free-standing (011) slab of nonpolar orthorhombic (Pbcn) HfO2 with 8 cation layers, indexed on a 4.9 × 5.7 × 5.2 Å cell, with 2 H2O taken up on each face per 38 Å² cell; r2SCAN+rVV10 (remark: not checked against measurements; sensitive to the arrangement of H); mean bond length of OH bound to 2 cations (at the face with the lower vacuum level): 2.11 Å; mean Bader charge of OH bound to 2 cations (at the face with the lower vacuum level): -0.68 e
a free-standing (010) film of 6 cation layers cut from antipolar orthorhombic (Pbca) Hf0.5Zr0.5O2, indexed on a 10.0 × 5.2 × 5.1 Å cell, Hf and Zr in alternate planes, with 2 HF taken up on each face per 51 Å² cell; r2SCAN+rVV10 (remark: not checked against measurements; sensitive to the arrangement of H); mean bond length of OH bound to 2 cations (at the face with the higher vacuum level): 2.17 Å; mean Bader charge of OH bound to 2 cations (at the face with the higher vacuum level): -0.65 e
6-cation-layer rutile (P42/mnm) GeO2(101) slab in vacuum, 2×1 cell, with 2 HF taken up on each face per 46 Å² cell; r2SCAN+rVV10 (remark: not checked against measurements); mean bond length of OH bound to 2 cations (at the surface): 1.93 Å; mean Bader charge of OH bound to 2 cations (at the surface): -0.59 e